Calculated properties

Crystal, Space group, experiment, Functional, Result
strontium cobalt vanadate, I41cd, -, r2SCAN+U, electron density of states mass 9.0 m_e; effective density of conduction states at 300 K 6.8e+20 per cm³; distance to the next conduction band of its spin 0.00 eV; hole mass 14 m_e; hole density of states mass 11 m_e; effective density of valence states at 300 K 9.7e+20 per cm³
SrAs2S4, Cc, -, r2SCAN+rVV10, electron density of states mass 3.1 m_e; effective density of conduction states at 300 K 1.4e+20 per cm³; distance to the next conduction band 0.22 eV; hole mass 1.1 m_e; hole density of states mass 2.7 m_e; effective density of valence states at 300 K 1.1e+20 per cm³
FrNaS, P4/nmm, -, r2SCAN+rVV10, electron density of states mass 0.25 m_e; effective density of conduction states at 300 K 3.1e+18 per cm³; distance to the next conduction band 0.27 eV; hole mass 2.2 m_e; hole density of states mass 3.7 m_e; effective density of valence states at 300 K 1.8e+20 per cm³
BiAuS2, P1, -, r2SCAN+rVV10, electron density of states mass 0.69 m_e; effective density of conduction states at 300 K 1.4e+19 per cm³; distance to the next conduction band 0.88 eV; hole mass 0.70 m_e; hole density of states mass 1.7 m_e; effective density of valence states at 300 K 5.5e+19 per cm³
chromium(II) hydrazinium sulfate, P-1, -, r2SCAN+rVV10, electron density of states mass 6.9 m_e; effective density of conduction states at 300 K 4.5e+20 per cm³; distance to the next conduction band of its spin 0.82 eV; hole density of states mass 20 m_e; effective density of valence states at 300 K 2.2e+21 per cm³; distance to the next valence band of its spin 0.96 eV
K3BrF2, Immm, -, r2SCAN+rVV10, electron density of states mass 0.48 m_e; effective density of conduction states at 300 K 8.4e+18 per cm³; distance to the next conduction band 1.76 eV; hole mass 1.9 m_e; hole density of states mass 4.3 m_e; effective density of valence states at 300 K 2.3e+20 per cm³
K3Ni2F7, I4/mmm, -, r2SCAN+U, electron density of states mass 8.2 m_e; effective density of conduction states at 300 K 5.9e+20 per cm³; distance to the next conduction band of its spin 0.00 eV; hole mass 43 m_e; hole density of states mass 38 m_e; effective density of valence states at 300 K 5.9e+21 per cm³
Na5MnS4, Pmmn, -, r²SCAN, electron density of states mass 2.5 m_e; effective density of conduction states at 300 K 9.7e+19 per cm³; distance to the next conduction band of its spin 0.00 eV; distance to the conduction bottom of the other spin 1.92 eV; hole mass 2.1 m_e; hole density of states mass 2.6 m_e
CsCl-type thallium(I) chloride, -, "hole mass = 0.98 m_e (along perpendicular to [100], polaron mass, X point, perpendicular to 100, cyclotron resonance)", r2SCAN+rVV10, electron density of states mass 0.52 m_e; effective density of conduction states at 300 K 9.4e+18 per cm³; distance to the next conduction band 4.41 eV; hole mass 0.46 m_e; hole density of states mass 0.95 m_e; effective density of valence states at 300 K 2.3e+19 per cm³
KMnRuO6, P312, -, r²SCAN, electron density of states mass 10 m_e; effective density of conduction states at 300 K 8.5e+20 per cm³; distance to the next conduction band of its spin 0.00 eV; hole mass 48 m_e; hole density of states mass 17 m_e; effective density of valence states at 300 K 1.8e+21 per cm³
Zn2Sn3O8, C2/m, -, r²SCAN, electron density of states mass 0.25 m_e; effective density of conduction states at 300 K 3.1e+18 per cm³; distance to the next conduction band 3.64 eV; hole mass 3.0 m_e; hole density of states mass 6.3 m_e; effective density of valence states at 300 K 4e+20 per cm³
Ac2ZrP2N6, R-3m, -, r²SCAN, electron density of states mass 1.3 m_e; effective density of conduction states at 300 K 3.5e+19 per cm³; distance to the next conduction band 0.00 eV; hole mass 0.77 m_e; hole density of states mass 0.86 m_e; effective density of valence states at 300 K 2e+19 per cm³
ReSi2O3(PO4)3, P-1, -, r²SCAN, electron density of states mass 10 m_e; effective density of conduction states at 300 K 8.5e+20 per cm³; distance to the next conduction band 0.35 eV; hole mass 7.8 m_e; hole density of states mass 7.7 m_e; effective density of valence states at 300 K 5.4e+20 per cm³
Nb3Br7Cl, P3m1, -, r2SCAN+rVV10, electron density of states mass 8.2 m_e; effective density of conduction states at 300 K 5.9e+20 per cm³; distance to the next conduction band of its spin 0.21 eV; hole mass 9.1 m_e; hole density of states mass 10 m_e; effective density of valence states at 300 K 8.2e+20 per cm³
KSb3O4Br2, Amm2, -, r²SCAN, electron density of states mass 0.91 m_e; effective density of conduction states at 300 K 2.2e+19 per cm³; distance to the next conduction band 0.81 eV; hole mass 1.6 m_e; hole density of states mass 5.2 m_e; effective density of valence states at 300 K 3e+20 per cm³
Cs2NbI2Cl4, I4/mmm, -, r2SCAN+rVV10, electron density of states mass 1.4 m_e; effective density of conduction states at 300 K 4.3e+19 per cm³; distance to the next conduction band of its spin 0.14 eV; distance to the conduction bottom of the other spin 0.46 eV; hole mass 1.6 m_e; hole density of states mass 0.95 m_e
C14H16O2Pd, C2221, -, r2SCAN+rVV10, electron density of states mass 7.9 m_e; effective density of conduction states at 300 K 5.5e+20 per cm³; distance to the next conduction band 0.00 eV; hole mass 7.4 m_e; hole density of states mass 11 m_e; effective density of valence states at 300 K 8.9e+20 per cm³
AgMgCrCl6, P-31c, -, r2SCAN+U, electron density of states mass 6.5 m_e; effective density of conduction states at 300 K 4.2e+20 per cm³; distance to the next conduction band of its spin 0.00 eV; distance to the conduction bottom of the other spin 1.22 eV; hole mass 2.0 m_e; hole density of states mass 4.1 m_e
Fr2SiS4, C2/m, -, r2SCAN+rVV10, electron density of states mass 3.0 m_e; effective density of conduction states at 300 K 1.3e+20 per cm³; distance to the next conduction band 0.15 eV; hole mass 1.7 m_e; hole density of states mass 3.4 m_e; effective density of valence states at 300 K 1.6e+20 per cm³
C7H12ClO6P, P-1, -, r2SCAN+rVV10, electron density of states mass 7.4 m_e; effective density of conduction states at 300 K 5e+20 per cm³; distance to the next conduction band 0.25 eV; hole mass 23 m_e; hole density of states mass 14 m_e; effective density of valence states at 300 K 1.3e+21 per cm³
PbMgCr2O8, P-3m1, -, r²SCAN, electron density of states mass 3.8 m_e; effective density of conduction states at 300 K 1.8e+20 per cm³; distance to the next conduction band 0.00 eV; hole mass 2.3 m_e; hole density of states mass 4.1 m_e; effective density of valence states at 300 K 2e+20 per cm³
C19H10BrCl3O, P-1, -, r2SCAN+rVV10, electron density of states mass 4.6 m_e; effective density of conduction states at 300 K 2.5e+20 per cm³; distance to the next conduction band 0.09 eV; hole mass 3.9 m_e; hole density of states mass 3.7 m_e; effective density of valence states at 300 K 1.8e+20 per cm³
PdH2Br6, C2/c, -, r2SCAN+rVV10, electron density of states mass 2.2 m_e; effective density of conduction states at 300 K 8e+19 per cm³; distance to the next conduction band 0.05 eV; hole mass 3.0 m_e; hole density of states mass 3.5 m_e; effective density of valence states at 300 K 1.6e+20 per cm³
NH4Y(C2O4)(SO4)·H2O, P21/c, -, r2SCAN+rVV10, electron density of states mass 4.1 m_e; effective density of conduction states at 300 K 2.1e+20 per cm³; distance to the next conduction band 0.00 eV; hole mass 17 m_e; hole density of states mass 14 m_e; effective density of valence states at 300 K 1.4e+21 per cm³
Li2NpCl6, P42/mnm, -, r²SCAN, electron density of states mass 19 m_e; effective density of conduction states at 300 K 2.1e+21 per cm³; distance to the next conduction band of its spin 0.00 eV; hole mass 13 m_e; hole density of states mass 8.4 m_e; effective density of valence states at 300 K 6.1e+20 per cm³
Cs2SiTe2S, C2/m, -, r2SCAN+rVV10, electron density of states mass 1.5 m_e; effective density of conduction states at 300 K 4.7e+19 per cm³; distance to the next conduction band 0.22 eV; hole mass 1.7 m_e; hole density of states mass 2.4 m_e; effective density of valence states at 300 K 9.5e+19 per cm³
KMg2Cd2As3, R-3m, -, r2SCAN+rVV10, electron density of states mass 0.085 m_e; effective density of conduction states at 300 K 6.2e+17 per cm³; distance to the next conduction band 0.21 eV; hole mass 0.40 m_e; hole density of states mass 0.91 m_e; effective density of valence states at 300 K 2.2e+19 per cm³
brannerite-type magnesium metavanadate, C2/m, -, r2SCAN+rVV10, electron density of states mass 10 m_e; effective density of conduction states at 300 K 8e+20 per cm³; distance to the next conduction band 0.00 eV; hole mass 5.5 m_e; hole density of states mass 8.0 m_e; effective density of valence states at 300 K 5.7e+20 per cm³
BaAl4Te7, Pmn21, -, r2SCAN+rVV10, electron density of states mass 0.69 m_e; effective density of conduction states at 300 K 1.4e+19 per cm³; distance to the next conduction band 0.50 eV; hole mass 1.4 m_e; hole density of states mass 3.3 m_e; effective density of valence states at 300 K 1.5e+20 per cm³
CuCmOTe, P4/nmm, -, r²SCAN, electron density of states mass 4.3 m_e; effective density of conduction states at 300 K 2.3e+20 per cm³; distance to the next conduction band of its spin 0.22 eV; hole mass 0.51 m_e; hole density of states mass 2.1 m_e; effective density of valence states at 300 K 7.7e+19 per cm³
Li6Po2Se, I4/mmm, -, r²SCAN, electron density of states mass 0.71 m_e; effective density of conduction states at 300 K 1.5e+19 per cm³; distance to the next conduction band 0.49 eV; hole mass 0.65 m_e; hole density of states mass 2.1 m_e; effective density of valence states at 300 K 7.5e+19 per cm³
C15H21NO3, P21, -, r2SCAN+rVV10, electron density of states mass 3.6 m_e; effective density of conduction states at 300 K 1.7e+20 per cm³; distance to the next conduction band 0.16 eV; hole density of states mass 23 m_e; effective density of valence states at 300 K 2.7e+21 per cm³; distance to the next valence band 0.00 eV